First-principles data

Pt1 S8 Sn1 Ti2 (P3m1, #156) by HLE17 => directional harmonic mean hole mass ⟨1/mh*⟩⁻¹ 1.933 m_0
Cs1 Se2 Y1 (R3m, #160) by PBEsol (remark: doubtful) => directional harmonic mean hole mass ⟨1/mh*⟩⁻¹ 0.502 m_0
In1 O12 Sc6 Y1 (R3̄, #148) by PBEsol (remark: doubtful) => directional harmonic mean hole mass ⟨1/mh*⟩⁻¹ 1.987 m_0
Ag2 Fr1 K1 Te2 (P3̄m1, #164) by PBEsol => directional harmonic mean hole mass ⟨1/mh*⟩⁻¹ 0.105 m_0, VRH shear modulus G 15.33 GPa, isotropic Young's modulus in the Voigt–Reuss–Hill (VRH) scheme 38.69 GPa, elastic stiffness constant C11 71.03 GPa, elastic stiffness constant C12 32.17 GPa
I4 K1 Li2 Rb1 (Amm2, #38) by rSCAN => directional harmonic mean hole mass ⟨1/mh*⟩⁻¹ 1.040 m_0
Zn4Se2STe (I-42m) by WC+SOC => directional harmonic mean hole mass ⟨1/mh*⟩⁻¹ 0.213 m_0
Ag1 Br2 Rb1 (P4/nmm, #129) by r2SCAN => directional harmonic mean hole mass ⟨1/mh*⟩⁻¹ 1.071 m_0
MgCd2HgSe4 (I-42m) by r2SCAN => directional harmonic mean hole mass ⟨1/mh*⟩⁻¹ 0.279 m_0